{"formula": "4H-SiC", "sg": "P63mc", "case": "Ni on Si's site, 4H polytype, charge 0, spin 1, on the hexagonal site of Si, about Cs symmetry, nucleus: C with 4 Si at 1.88 to 1.89 Å, 4.75 Å from the atom with the most spin", "xc": "r²SCAN on HSE06 geometries", "remark": "in a test radical the isotropic part was over 25% off the all-electron value", "isotropic ¹³C hyperfine coupling a [MHz]": 6.42, "axial ¹³C hyperfine coupling b (A∥ = a + 2b) [MHz]": 1.31}